1. tetragonal CaMo2O4 (No. 141): r2SCAN enthalpy of formation -2.2 eV per atom
2. tetragonal AlInPt6 (No. 123): r2SCAN enthalpy of formation -0.6 eV per atom